CrO8SiY2 (I-4, no. 82) (at a pressure of 4 GPa) was studied in PBEsol, where its energy at which optical absorption first reaches 10 per micrometre equals 2.032 eV, its R(589 nm) equals 23.16 %, its n at 589 nm equals 2.731, its extinction coefficient at 589 nm equals 0.544, its n at 193 nm equals 2.397 and its extinction coefficient at 193 nm equals 0.729.
Within PBEsol, Cr4Ta5 (I4/mmm, no. 139) (biaxially strained by -2% in the (110) plane) is found to have a cell volume per atom of 14.6 Å^3/atom.
Au2Cu (Cmcm, no. 63) was studied in LAK (remark: doubtful: it includes the strain energy of another functional's geometry), where its energy relative to the ordered I4/mmm structure equals 20.88 meV atom⁻¹.
AlCu3GaHf2Ni (P3m1, no. 156) (at a pressure of 7.5 GPa) was studied in vdW-DF3-opt2, where its cell volume per atom equals 14.0 Å^3/atom.
Within PBEsol, Au5Mn2Sb (I4/mmm, no. 139) is found to have a D(E) averaged from about 0.2 eV below to about 0.2 eV above EF of 0.506 states/eV per atom and a max. atomic spin moment ms of 3.870 Bohr magnetons.
BeHg3S4 (P-43m, no. 215) was studied in MACE-MPA-0 (machine-learned potential) (remark: without LO-TO splitting), where its highest phonon wavenumber at q = 0 (without LO–TO splitting) equals 432 cm⁻¹.
Al3FeRh2 (P4/mmm, no. 123) was studied in PET-OMat-S (machine-learned potential), where its second-order elastic constant C44 equals 115.5 GPa, its ν (Hill average) equals 0.248, its longitudinal sound velocity vl (polycrystalline) equals 6.703 km/s, its transverse elastic wave velocity in the polycrystal equals 3.881 km/s and its Debye temperature from elastic constants equals 546.7 K.
Within HSE06, CsMgNaPb (Ama2, no. 40) (under uniaxial strain of +1.5% in the [001] direction, other dimensions fixed) (remark: doubtful: the average over energy may be far from the value at the Fermi level itself, and can even change the other way) is found to have a D(E) averaged from about 0.2 eV below to about 0.2 eV above EF of 0.206 states/eV per atom.